1. hexagonal YNiP (yttrium nickel phosphide) (P6_3/mmc, hexagonal), r2SCAN structure: DFT-HSE06 ⟨v_F⟩ 5.32 ×10⁵ m/s
2. zinc-blende SiGe, germanium–silicon divacancy (Vac_{Ge}–Vac_{Si}), an ordered alloy, charge -3, spin 1/2, about C1 symmetry, nucleus: Si with 4 Ge at 2.41 to 2.45 Å, 5.69 Å from the atom with the most spin: r2SCAN on HSE06 geometries (remark: sensitive to the k-mesh) Voronoi atomic spin population ρ 0.046 electrons
3. H2O adsorption complex on OH-covered amorphous HfO2, with 6.7 OH groups/nm², coverage 0.84 per nm², intact: HSE06-D3//r2SCAN+rVV10 (remark: not checked against measurements; one small patch, and a learned potential made the glass) adsorption energy, defined as E(adsorbate/surface) − E(surface) − E(free adsorbate) -0.85 eV
4. 4-atom molybdenum nucleus on the clean MgO(100) surface, lowest form found, unreacted with the surface: rev-vdW-DF2 (remark: the same calculation in r2SCAN+rVV10 missed its lab check) island binding energy per atom with respect to well-separated adatoms (> 0 if bound) 3.07 eV, energy to remove one atom from the cluster as an isolated adatom 4.52 eV, ΔE per atom relative to bulk metal 3.09 eV, cluster binding energy per atom with respect to atoms in vacuum (> 0 if bound) 3.67 eV, dissociation energy into adsorbed 2-atom and 2-atom clusters 3.20 eV
5. the reaction SiClF2* → SiClF* + F* on Ru/Si-terminated CsCl-type RuSi(110): rev-vdW-DF2 (remark: this method missed its lab check) activation energy from the adsorbed reactant 1.18 eV
6. the reaction BHCl2* → BHCl* + Cl* on Ru(0001): RPBE//rev-vdW-DF2 activation energy from the adsorbed reactant 0.10 eV, E_TS relative to the gas-phase reactant -0.94 eV
7. Cu2O(100) surface bearing 5.6 bridging OH groups per nm², representing the native oxide of copper, reaction Ru(tmm)(CO)3 → C7H5O3Ru* + H* (by C-H scission; Ru(tmm)(CO)3 = tricarbonyl(trimethylenemethane)ruthenium), 1.43 nm² cell: HSE06-D3(BJ)//r2SCAN+rVV10 (remark: not checked against measurements) reaction energy to the adsorbed products relative to the separated reactants (annealed surface) -0.29 eV
8. amorphous SiO2 with an amorphous Al2O3 overlayer, O atom (bonded to 2 Si at 1.60 to 1.61 Å with an angle of 150°; 2.4 Å from the defect's centre; 6.4 Å into the amorphous SiO2 from the interface) at an O vacancy (charge 0; 5.9 Å into the amorphous SiO2 from the interface) in a stack: PBEsol ΔSCF on HSE06 geometries (remark: atoms' shifts narrowly missed their lab check; one small model of the interface) O 1s binding energy shift with respect to the same atom without the defect -0.25 eV, O 1s initial-state shift referenced to the same atom without the defect 0.04 eV, O 1s chemical shift due to final-state effects, relative to the same atom in the defect-free system -0.29 eV
9. AlN(10-10) fully covered with Al-NH2 and N-H groups (one NH2 per top Al, one H per top N), adsorbed product of the step N-H* + AlMe2(OiPr) → N-AlMe(OiPr)* + CH4, coverage 1.08 per nm²: r2SCAN on r2SCAN+rVV10 geometries (remark: the product may have lower forms) adsorbate-induced vacuum level shift relative to the adsorbate-free surface -0.04 eV
10. cubic CdTe (cadmium telluride) (F-43m, cubic), zinc on a cadmium site at a coherent twin boundary (CTB) on (111), a rotation twin, charge 0: DFT-r2SCAN (remark: not checked against measurements) ΔE_seg (site adjacent to the fault plane, nearest position, negative = segregation favored) 0.009 eV, minimum segregation energy among sites near the fault, negative if attractive 0.001 eV, Δγ per 1% of sites (dilute random solution estimate) 0.0 mJ/m²
11. single P-for-Co substitution 1.9 Å under the mixed Co–Si termination of CoSi2(110): rev-vdW-DF2 Δz of P from the topmost clean-surface atoms (positive outward) -1.80 Å, P off-centering distance 0.13 Å, shortest P–Si distance 2.46 Å, AIM atomic charge q_P -1.38 e, largest atomic displacement in the host lattice 0.32 Å
12. cyclo[CCHCH2CH2CHCHCHCH]* on Si-terminated IrSi(011) (lattice axes b < a < c): rev-vdW-DF2 shortest C–Ir bond length between adsorbate and surface 2.08 Å, shortest C–Si bond length between adsorbate and surface 1.90 Å, maximum C–C bond distance in the adsorbate 1.55 Å
13. 180° wall with an (010) wall plane in the polar o-phase (Pca2_1) of Hf0.375Zr0.625O2, with the tetragonal pattern reversed and the polar layers in register, which is locally Pbca, one random arrangement of 168 sites: r2SCAN+rVV10 mean bond distance around Zr atoms in the domain interior 2.159 Å, mean bond distance around Hf atoms in the domain interior 2.145 Å, ⟨d(Zr)⟩ at the DW 2.157 Å, ⟨d(Hf)⟩ at the DW 2.144 Å
14. bare α-Al2O3(0001), O atom (in CHO2; bonded to C; accepting an H bond from O) of reacted HCOOH (split into CHO2 (on Al) and H (on O)), coverage 0.73 per nm²: HSE06 ΔSCF on r2SCAN+rVV10 geometries (remark: other products may be lower) O 1s XPS binding energy referred to the vacuum level of the surface before adsorption and calibrated to a single measured peak 536.78 eV, binding energy offset of the oxygen 1s photoemission peak from the substrate's own peak 1.55 eV
15. La,F-codoped polar orthorhombic HfO2 (Pca2₁) with La on 3.12% of cation sites and F on 1.56% of anion sites, stress-free, one quasi-random Hf31LaO63F cell, single domain, axis 1 the long one and 3 along the polarization as counted from fluorite: DFT-r2SCAN (remark: not checked against measurements) piezoelectric tensor element e33 -1.31 C m⁻², piezoelectric tensor element e31 -1.83 C m⁻², piezoelectric tensor element e32 -1.40 C m⁻², piezoelectric tensor element e15 -0.28 C m⁻², piezoelectric tensor element e24 0.62 C m⁻²
16. V_O near the a-HfO2/a-In3GaZn2O8 interface, 1.2 Å into the amorphous In3GaZn2O8 from interface 1, total charge 0, reaction: the O vacancy + H2 → 2 H on its cations: RPBE + transition-state theory with a kT/h prefactor (remark: one path at one site in one model; not checked against measurements) log10 k_f (k_f in s⁻¹, ZPE-corrected) at 125 °C -4.9, log10 k_f (k_f in s⁻¹, ZPE-corrected) at 400 °C 2.6, base-10 logarithm of the reverse rate constant (s⁻¹) including zero-point energy at 125 °C -5.6, base-10 logarithm of the reverse rate constant (s⁻¹) including zero-point energy at 400 °C 2.2
17. gas-phase dissociation ZnMe(NMe2) → Zn(NMe2) + CH3: CCSD(T)//ωB97X-D3(BJ) (remark: not checked against measurements) BDE at 0 K 3.33 eV
18. SiHI* dissociation to SiH* + I* over Si-terminated TiSi(210) (lattice constants b < c < a): optB88-vdW//rev-vdW-DF2 (remark: the same calculation in rev-vdW-DF2 missed its lab check; the saddle has no imaginary mode on a rigid slab) activation energy from the adsorbed reactant 0.19 eV
19. α-cristobalite SiO2(101) with 4.9 single silanols per nm², reaction O-SiMe2(NMe2)* + OH → O-SiMe2(NMeCH2)* + H2O (hydrogen abstraction by a radical; following O-H* + SiMe2(NMe2)2 → O-SiMe2(NMe2)* + HNMe2; the grafted Si is bonded to one O of the surface), 1.63 nm² cell: r2SCAN+rVV10 zero-point vibrational energy (ZPVE) correction to the reaction energy between separated reactants and separated products -0.03 eV
20. amorphous In-Zn oxide (In:Zn = 1:2), H atom (neighbours Zn at 1.71 Å (which has 5 O), Zn at 1.72 Å (4 O); nearest O at 2.49 and 2.55 Å) at an O vacancy holding two H (charge 0; as two H on metals; the missing O was bonded to 2 In and 2 Zn; nearest metals Zn at 1.9 Å, In at 2.1 Å, In at 2.2 Å, Zn at 3.0 Å and Zn at 3.3 Å): LAK on r2SCAN geometries (remark: such values missed their lab check, which had only other elements; a learned potential made the glass; the sign means little, as η is near 1) C_Q (e²qQ/h) of ²H 0.036 MHz, quadrupolar asymmetry parameter η_Q 0.97
21. amorphous 10:1:1 indium-gallium-zinc oxide, O atom (bonded to 2 In and 1 Ga; 3.59 Å from the defect) at an O vacancy holding one H (charge -1; as H on metal; the missing O was bonded to 3 In; nearest metals Ga at 1.6 Å, In at 2.1 Å, In at 2.1 Å, In at 2.2 Å and In at 3.9 Å): LAK on r2SCAN geometries (remark: such values missed their lab check; a learned potential made the glass; it may ionize in a larger cell; metals trap two of the electrons, and in HSE06 such forms are almost never as stable as charge +1) ¹⁷O quadrupolar coupling constant C_Q 4.08 MHz
22. gas-phase dissociative electron attachment e⁻ + SnMe3F → SnMe3 + F⁻: r2SCAN-D4//ωB97X-D3(BJ) (remark: not checked against measurements) minimum energy thermochemically required for the reaction at 0 K 2.00 eV
23. tetragonal WSi2 (tungsten silicide) (I4/mmm, tetragonal), random vacancies on the W sublattice, 5.8 per 100 lattice sites, or 17% of the W sites: DFT-PBEsol root mean square deviation (RMSD) of atomic positions from the lattice sites 0.09 Å, largest principal strain against the perfect crystal at equal volume (in any cell, uncertain by up to 2 points) 1.0 %
24. (Mg, Nb) co-doped SrHfO3 perovskite (1 Mg and 2 Nb on Hf sites per 8 f.u.), lowest arrangement found, stress-free, space group P-1: DD-PBE0 on r2SCAN+rVV10 geometries (remark: not checked against measurements) calculated bandgap 5.0 eV
25. am-InGaZnO4, In atom (neighbours O at 2.14, 2.15, 2.16, 2.17, 2.23 and 2.35 Å; nearest metal In at 2.96 Å; 5.13 Å from the defect) at an O vacancy (charge +1; the missing O was bonded to 1 In, 1 Ga and 2 Zn; nearest metals Ga at 1.9 Å, Zn at 2.2 Å, Zn at 2.3 Å, In at 2.5 Å and Zn at 3.3 Å): LAK on r2SCAN geometries (remark: a learned potential made the glass; it may ionize in a larger cell; this form is never the stable one in HSE06) integrated s spin density within the atom's PAW sphere 0.005 electrons, p-electron spin moment of the atom within its PAW sphere 0.002 electrons, l = 2 spin population in the atom's PAW augmentation sphere 0.001 electrons
26. cubic NbN (niobium nitride) (Fm-3m, cubic), in shear on (110) along [1-10], other stresses relaxed: DFT-PBEsol (remark: in r2SCAN the structure is unstable, or nearly so, even before it's strained) Cauchy shear stress at 21% shear strain 27.2 GPa, Cauchy shear stress at 24.5% shear strain 24.7 GPa
27. LaPdHg (P-62m), r2SCAN structure: r2SCAN + Boltzmann transport with a constant relaxation time (remark: this method missed its lab check on Hall coefficients for a constant mean free path) 295 K ordinary Hall coeff. (low field, B along a, − for electrons, + for holes) -2.79 ×10⁻¹⁰ m³/C, low-field ordinary Hall coefficient R_H at 295 K for B ∥ c -0.185 ×10⁻¹⁰ m³/C, direction-averaged ordinary low-field Hall coefficient R_H at 295 K (negative for electrons) -1.92 ×10⁻¹⁰ m³/C
28. gas-phase dissociative ionization e⁻ + Ru(PhEt)(cod) → Ru(cod)⁺ + PhEt + 2 e⁻, PhEt: ethylbenzene, cod: 1,5-cyclooctadiene: ωB97M-V//ωB97X-D3(BJ) (remark: not checked against measurements) minimum energy thermochemically required for the reaction at 0 K 8.72 eV
29. amorphous Ta2O5 with 4.7 OH per 100 Å² of surface, reaction O-[C3H9Si]* + HfCl4 → O-HfCl3* + [C3H9Si]Cl at a full inhibitor layer of (dimethylamino)trimethylsilane (bound by SiMe3(NMe2) + H* → SiC3H9* + C2H7N; 3.9 per nm²), less one molecule per cell,, 1.27 nm² cell: r2SCAN+rVV10 (remark: one patch of a glass that a learned potential made; the slab has a lower form) partial charge of the reacting O atom at the transition state from Bader analysis -1.32 e, partial charge of the reacting Si atom at the transition state from Bader analysis 2.87 e, partial charge of the reacting Hf atom at the transition state from Bader analysis 2.56 e, partial charge of the reacting Cl atom at the transition state from Bader analysis -0.69 e
30. amorphous In-Ga-Zn oxide (In:Ga:Zn = 5:1:3), Zn atom (bonded to 4 O; 3.90 Å from the defect) at an O vacancy holding one H (charge +1; as H on metal; the missing O was bonded to 3 In and 1 Zn; nearest metals In at 2.0 Å, In at 2.2 Å, Zn at 2.2 Å, In at 2.7 Å and In at 3.5 Å): LAK on r2SCAN geometries (remark: such values missed their lab check; a learned potential made the glass) electric quadrupole interaction constant C_Q(⁶⁷Zn) 22.0 MHz
31. reaction Al(N(CH3)2)(dmap)* → Al(N(CH3)2)* + dmap* on Al-terminated θ-CuAl2(001), dmap: 1-dimethylamino-2-propoxide: r2SCAN+rVV10//rev-vdW-DF2 (remark: this method puts whole depositions too far uphill) surface reaction energy ΔE, each adsorbate in its own cell -0.02 eV
32. cubic Ru-Al compound RuAl (Pm-3m, cubic), under a constant hydrostatic pressure of 8 GPa, in tension along [100], other stresses relaxed, stress and strain counted from the hydrostatic state: DFT-r2SCAN bond length d of the most stretched Ru–Ru pair at a tensile strain of 0% 2.948 Å, bond length d of the most stretched Ru–Ru pair at a tensile strain of 1% 2.977 Å, bond length d of the most stretched Ru–Ru pair at a tensile strain of 2.5% 3.021 Å, bond length d of the most stretched Ru–Ru pair at a tensile strain of 5% 3.095 Å, bond length d of the most stretched Ru–Ru pair at a tensile strain of 7.5% 3.169 Å, bond length d of the most stretched Ru–Ru pair at a tensile strain of 10% 3.243 Å